Calculated properties

- gas-phase dissociative ionization e⁻ + Si(tBu)Cl3 → Si(tBu)Cl2 + Cl⁺ + 2 e⁻: B2GP-PLYP-D3(BJ)//ωB97X-D3(BJ) (remark: not checked against measurements) thermodynamic threshold energy at 0 K 17.62 eV
- gas-phase dissociative electron attachment e⁻ + SiH2(NEtMe) → SiH2⁻ + NEtMe: ωB97M-V//ωB97X-D3(BJ) (remark: not checked against measurements) thermodynamic threshold energy at 0 K 1.84 eV
- gas-phase dissociative electron attachment e⁻ + Hf(OMe)4(NCMe) → Hf(OMe)3(NCMe) + OCH3⁻, NCMe: acetonitrile: r²SCAN-D4//ωB97X-D3(BJ) (remark: not checked against measurements) thermodynamic threshold energy at 0 K 2.53 eV
- the gas-phase dissociative ionization e⁻ + SeCl(SH) → SeCl + SH⁺ + 2 e⁻: CCSD(T)//ωB97X-D3(BJ) (remark: not checked against measurements) thermodynamic threshold energy at 0 K 12.69 eV
- the gas-phase dissociative ionization e⁻ + Rh(allyl)(CO)3 → Rh(allyl)(CO)2 + CO⁺ + 2 e⁻: ωB97M-V//ωB97X-D3(BJ) (remark: not checked against measurements) thermodynamic threshold energy at 0 K 14.52 eV
- the gas-phase dissociative ionization e⁻ + SiMe3I → SiMe2I + CH3⁺ + 2 e⁻: r²SCAN-D4//ωB97X-D3(BJ) (remark: not checked against measurements) thermodynamic threshold energy at 0 K 13.70 eV
- gas-phase dissociative electron attachment e⁻ + Si(iBu)Cl2 → Si(iBu)Cl + Cl⁻: r²SCAN-D4//ωB97X-D3(BJ) (remark: not checked against measurements) thermodynamic threshold energy at 0 K 0.15 eV
- gas-phase ion-pair formation e⁻ + Te(iPr)F → TeF⁻ + iPr⁺ + e⁻: CCSD(T)//ωB97X-D3(BJ) (remark: not checked against measurements) thermodynamic threshold energy at 0 K 7.47 eV
- gas-phase reaction e + Ge(CF3) → Ge⁺ + CF3 + 2e: CCSD(T)//ωB97X-D3(BJ) (remark: not checked against measurements) thermodynamic threshold energy at 0 K 10.35 eV
- the gas-phase dissociative ionization e⁻ + AlHMe2 → AlMe2 + H⁺ + 2 e⁻: r²SCAN-D4//ωB97X-D3(BJ) (remark: not checked against measurements) thermodynamic threshold energy at 0 K 17.05 eV
- gas-phase ion-pair dissociation e⁻ + CrOBr3 → CrOBr2⁺ + Br⁻ + e⁻: ωB97M-V//ωB97X-D3(BJ) (remark: not checked against measurements; spin-contaminated) thermodynamic threshold energy at 0 K 8.46 eV
- OH⁺ + Ru(OH) + 2e⁻ fragmentation channel of gas-phase Ru(OH)2 under electron impact: CCSD(T)//ωB97X-D3(BJ) (remark: not checked against measurements) thermodynamic threshold energy at 0 K 17.07 eV